First-principles data

* reaction Ir(EtCp)(cod)* → Ir(cyclo[CCH2CH2CHCHCH2CH2CH])(EtCp)* + H* on Ir(100), cod: 1,5-cyclooctadiene: harmonic transition-state theory on r2SCAN+rVV10//rev-vdW-DF2 (remark: the same calculation in rev-vdW-DF2 missed its lab check on barriers; an adsorbate's ring lies on the surface, and has nearly left its metal) log10 of the reverse rate constant in s⁻¹ at 300 °C, per site at unit coverages -26.0
* bare RuAl(110), ordered monolayer of the amine C6H7N (R-NH2 → RNH2*, R = phenyl), 3.99 molecules per nm², 2 per cell: optB88-vdW on rev-vdW-DF2 geometries (remark: not checked against measurements; r2SCAN+rVV10's magnetism here may be an artefact; noisy by about 0.05 eV) bare-surface work function Φ0 4.92 eV
* amorphous gallium zinc oxide with an atomic Ga:Zn ratio of 1:5, Zn atom (bonded to 5 O; 3.86 Å from the defect) at interstitial H (charge -1; as a hydroxyl; nearest metals Zn at 2.4 Å, Zn at 2.5 Å, Zn at 2.5 Å, Zn at 2.8 Å and Zn at 3.1 Å): DFT-r2SCAN (remark: such values missed their lab check; a learned potential made the glass; it may ionize in a larger cell; metals trap two of the electrons, and in HSE06 such forms are almost never as stable as charge +1) QCC C_Q for Zn-67 -25.0 MHz, quadrupole asymmetry parameter η 0.62
* Ti2AlC (space group P63/mmc), Hf migration by the vacancy mechanism, on Al's site, paired with a vacancy of Al: DFT-r2SCAN (remark: this method missed its lab check; an upper bound) diffusion activation energy at constant vacancy concentration 1.03 eV
* amorphous InGaZnO4 surface with 6.9 OH groups per square nanometer, reaction O-H* + AlEt3 → O-AlEt2* + C2H6 (first ligand exchange), cell area 1.16 nm²: HSE06-D3(BJ)//r2SCAN+rVV10 (remark: one patch of a glass that a learned potential made) calculated HOMO–LUMO gap of the thin slab before reaction (including surface states) 3.00 eV, E_HOMO (slab, vs. vacuum, before reaction) -6.69 eV, pre-reaction slab LUMO (vs. vacuum) -3.68 eV, calculated E_LUMO − E_HOMO of the thin slab in the TS configuration (surface states counted) 2.27 eV, calculated thin-slab band gap with surface states for the product surface after any gaseous product has desorbed 2.04 eV, vacuum-aligned highest occupied eigenvalue of the slab in the final state without any gas-phase product -6.24 eV
* Hf0.5Zr0.5O2 in the polar orthorhombic Pca2_1 structure with Gd replacing 6.25% and Ge replacing 3.12% of the cations, charge-balanced by vacancies on 1.56% of the O sites, fully relaxed, one Zr15Hf14Gd2GeO63 special quasirandom structure (SQS), single-domain, x_1 along the long axis and x_3 along P, with P referenced to fluorite: r2SCAN+rVV10 (remark: not checked against measurements; functionals disagree widely) piezoelectric tensor component d33 -1.6 pm/V, thin-film piezoelectric coefficient d33,f along c, substrate-clamped -2.96 pm/V
* bilayer of GaSe-type Ga2SSe (S-Ga-Ga-Se from the bottom) on ZrS2 in AbC AbbA stacking, stacking order: bottom → top, anions: uppercase, in-plane lattices: strained to match: optB86b-vdW (remark: not checked against measurements; sensitive to the choice of valence shells) van der Waals gap (distance between facing atomic planes) 2.971 Å
* an extra Sn atom in amorphous ZrB2, relaxed from the largest voids, mean over sites: PBEsol on r2SCAN geometries (remark: the same calculation in r2SCAN missed its lab check; a learned potential made the glass; other atoms move most in some hops; single hops understate the barrier to diffusion) min Em (single hop) 3.32 eV, dissolution energy at the saddle point of the lowest-barrier hop, relative to bulk Sn 5.00 eV